{"compound": "gaseous HfCl3(hmds)", "system": "name: (bis(trimethylsilyl)amido)trichlorohafnium", "method": "G0W0@ωB97X-D3(BJ)//ωB97X-D3(BJ)", "remark": "not checked against measurements", "EB of occupied level 25 (numbered from the HOMO, degenerate levels grouped) [eV]": 25.0}
{"compound": "gaseous W(CO)5(thf)", "system": "name: pentacarbonyl(tetrahydrofuran)tungsten", "method": "G0W0@ωB97X-D3(BJ)//ωB97X-D3(BJ)", "remark": "not checked against measurements", "EB of occupied level 25 (numbered from the HOMO, degenerate levels grouped) [eV]": 26.0, "EB of occupied level 26 (numbered from the HOMO, degenerate levels grouped) [eV]": 33.0, "EB of occupied level 27 (numbered from the HOMO, degenerate levels grouped) [eV]": 34.0}
{"compound": "gaseous CoCp(vtms)", "system": "name: (cyclopentadienyl)(vinyltrimethylsilane)cobalt", "method": "G0W0@ωB97X-D3(BJ)//ωB97X-D3(BJ)", "remark": "not checked against measurements", "EB of occupied level 25 (numbered from the HOMO, degenerate levels grouped) [eV]": 13.6, "EB of occupied level 26 (numbered from the HOMO, degenerate levels grouped) [eV]": 14.1, "EB of occupied level 27 (numbered from the HOMO, degenerate levels grouped) [eV]": 14.5, "EB of occupied level 28 (numbered from the HOMO, degenerate levels grouped) [eV]": 14.5, "EB of occupied level 29 (numbered from the HOMO, degenerate levels grouped) [eV]": 15.0, "EB of occupied level 30 (numbered from the HOMO, degenerate levels grouped) [eV]": 15.0}
{"compound": "gaseous Mo(cod)(CO)4", "system": "name: tetracarbonyl(1,5-cyclooctadiene)molybdenum", "method": "G0W0@ωB97X-D3(BJ)//ωB97X-D3(BJ)", "remark": "not checked against measurements", "EB of occupied level 25 (numbered from the HOMO, degenerate levels grouped) [eV]": 21.9, "EB of occupied level 26 (numbered from the HOMO, degenerate levels grouped) [eV]": 22.5, "EB of occupied level 27 (numbered from the HOMO, degenerate levels grouped) [eV]": 24.8, "EB of occupied level 28 (numbered from the HOMO, degenerate levels grouped) [eV]": 26.3, "EB of occupied level 29 (numbered from the HOMO, degenerate levels grouped) [eV]": 33.9}
{"compound": "gaseous TiCl4(py)", "system": "name: tetrachloro(pyridine)titanium", "method": "G0W0@ωB97X-D3(BJ)//ωB97X-D3(BJ)", "remark": "not checked against measurements", "EB of occupied level 25 (numbered from the HOMO, degenerate levels grouped) [eV]": 26.2, "EB of occupied level 26 (numbered from the HOMO, degenerate levels grouped) [eV]": 30.1}
{"compound": "gaseous Hf(NiPr2)(OMe)3", "system": "name: (diisopropylamido)trimethoxohafnium", "method": "G0W0@ωB97X-D3(BJ)//ωB97X-D3(BJ)", "remark": "not checked against measurements", "EB of occupied level 25 (numbered from the HOMO, degenerate levels grouped) [eV]": 24.7, "EB of occupied level 26 (numbered from the HOMO, degenerate levels grouped) [eV]": 26.9, "EB of occupied level 27 (numbered from the HOMO, degenerate levels grouped) [eV]": 29.8}
{"compound": "gaseous NiF(iPr-amd)", "system": "name: (N,N'-diisopropylacetamidinato)fluoronickel", "method": "G0W0@ωB97X-D3(BJ)//ωB97X-D3(BJ)", "remark": "not checked against measurements", "EB of occupied level 25 (numbered from the HOMO, degenerate levels grouped) [eV]": 13.8, "EB of occupied level 26 (numbered from the HOMO, degenerate levels grouped) [eV]": 13.9, "EB of occupied level 27 (numbered from the HOMO, degenerate levels grouped) [eV]": 14.2, "EB of occupied level 28 (numbered from the HOMO, degenerate levels grouped) [eV]": 14.3, "EB of occupied level 29 (numbered from the HOMO, degenerate levels grouped) [eV]": 14.5, "EB of occupied level 30 (numbered from the HOMO, degenerate levels grouped) [eV]": 14.6}
{"compound": "gaseous CuF(dmap)", "system": "name: (1-dimethylamino-2-propoxo)fluorocopper", "method": "G0W0@ωB97X-D3(BJ)//ωB97X-D3(BJ)", "remark": "not checked against measurements", "EB of occupied level 25 (numbered from the HOMO, degenerate levels grouped) [eV]": 14.6, "EB of occupied level 26 (numbered from the HOMO, degenerate levels grouped) [eV]": 14.6, "EB of occupied level 27 (numbered from the HOMO, degenerate levels grouped) [eV]": 15.0, "EB of occupied level 28 (numbered from the HOMO, degenerate levels grouped) [eV]": 15.0, "EB of occupied level 29 (numbered from the HOMO, degenerate levels grouped) [eV]": 15.1, "EB of occupied level 30 (numbered from the HOMO, degenerate levels grouped) [eV]": 15.3}